First-principles data

When CaSc3Se4 in P4/mmm, #123 is calculated with DFT-r2SCAN, the absorptive part of the interband relative permittivity at 0.5 eV is 11, the absorptive part of the interband relative permittivity at 0.75 eV is 30, the absorptive part of the interband relative permittivity at 1 eV is 10, the absorptive part of the interband relative permittivity at 1.25 eV is 5.5, the absorptive part of the interband relative permittivity at 1.5 eV is 2.7 and the absorptive part of the interband relative permittivity at 2 eV is 1.3.
When Y2Si in Cmcm, #63 is calculated with DFT-r2SCAN, the absorptive part of the interband relative permittivity at 3 eV is 11 and the absorptive part of the interband relative permittivity at 5 eV is 7.5.
We ran DFT-r2SCAN on CaCu2GaAl in P4/nmm, #129 and found that its absorptive part of the interband relative permittivity at 3 eV is 3.9 and its absorptive part of the interband relative permittivity at 5 eV is 6.2.
We ran DFT-r2SCAN on SrRuSi in P4/nmm, #129 and found that its absorptive part of the interband relative permittivity at 3 eV is 7.4 and its absorptive part of the interband relative permittivity at 5 eV is 4.7.